{"formula": "the gas-phase dissociative ionization e⁻ + ZrPh(OMe)3 → Zr(OMe)3 + Ph⁺ + 2 e⁻", "xc": "PBE0-D3(BJ)//ωB97X-D3(BJ)", "remark": "not checked against measurements", "thermochemical threshold energy at 0 K [eV]": 11.64}
{"formula": "the gas-phase dissociative ionization e⁻ + Hf(OMe)3(OSiMe3) → Hf(OMe)2(OSiMe3) + OCH3⁺ (rearranged) + 2 e⁻", "xc": "PBE0-D3(BJ)//ωB97X-D3(BJ)", "remark": "not checked against measurements", "thermochemical threshold energy at 0 K [eV]": 12.30}
{"formula": "gas-phase dissociative electron attachment e⁻ + Mn(iPr-amd)2 → Mn(iPr-amd)⁻ + iPr-amd", "case": "iPr-amd: N,N'-diisopropylacetamidinato", "xc": "B2GP-PLYP-D3(BJ)//ωB97X-D3(BJ)", "remark": "not checked against measurements", "thermochemical threshold energy at 0 K [eV]": 3.98}
{"formula": "gas-phase dissociative ionization e⁻ + PGMEA → CH3CHOC(O)CH3⁺ + CH2OMe + 2 e⁻", "case": "parent molecule: 1-methoxy-2-propyl acetate", "xc": "CCSD(T)//ωB97X-D3(BJ)", "thermochemical threshold energy at 0 K [eV]": 10.28}
{"formula": "the gas-phase ion-pair formation e⁻ + LaCp2H → LaCp2⁺ + H⁻ + e⁻", "xc": "ωB97M-V//ωB97X-D3(BJ)", "remark": "not checked against measurements", "thermochemical threshold energy at 0 K [eV]": 6.78}
{"formula": "the gas-phase ion-pair formation e⁻ + V(NMe2)3 → V(NMe2)2⁻ + NMe2⁺ (rearranged) + e⁻", "xc": "r²SCAN-D4//ωB97X-D3(BJ)", "remark": "not checked against measurements; a ground state's spin is unsure", "thermochemical threshold energy at 0 K [eV]": 8.72}
{"formula": "e⁻ + BCl₂(acetylacetonate) → BCl₂⁺ + acetylacetonate + 2 e⁻ in the gas phase", "case": "acac: acetylacetonato", "xc": "CCSD(T)//ωB97X-D3(BJ)", "remark": "not checked against measurements", "thermochemical threshold energy at 0 K [eV]": 13.08}
{"formula": "gas-phase dissociative ionization e⁻ + AsMe2(NHtBu) → AsMe(NHtBu) + CH3⁺ + 2 e⁻", "xc": "CCSD(T)//ωB97X-D3(BJ)", "remark": "not checked against measurements", "thermochemical threshold energy at 0 K [eV]": 12.42}
{"formula": "gas-phase dissociative ionization e⁻ + Ru(CO)2(tBu-dad) → Ru(CO)(tBu-dad) + CO⁺ + 2 e⁻", "case": "tBu-dad: 1,4-di-tert-butyl-1,4-diazabutadiene", "xc": "r²SCAN-D4//ωB97X-D3(BJ)", "remark": "not checked against measurements; a ground state's spin is unsure", "thermochemical threshold energy at 0 K [eV]": 15.88}
{"formula": "gas-phase dissociative ionization e⁻ + MnCp(CO)(NCMe) → MnCp(NCMe)⁺ (rearranged) + CO + 2 e⁻", "case": "NCMe: acetonitrile", "xc": "ωB97M-V//ωB97X-D3(BJ)", "remark": "not checked against measurements; a ground state's spin is unsure", "thermochemical threshold energy at 0 K [eV]": 5.43}
{"formula": "gas-phase dissociative electron attachment e⁻ + GaCl2(hmds) → GaCl(hmds)⁻ + Cl", "case": "hmds: bis(trimethylsilyl)amido", "xc": "PBE0-D3(BJ)//ωB97X-D3(BJ)", "remark": "not checked against measurements", "thermochemical threshold energy at 0 K [eV]": 1.76}
{"formula": "gas-phase dissociative ionization e⁻ + GeCl3(OMe) → GeCl3⁺ + OCH3 + 2 e⁻", "xc": "CCSD(T)//ωB97X-D3(BJ)", "remark": "not checked against measurements", "thermochemical threshold energy at 0 K [eV]": 12.26}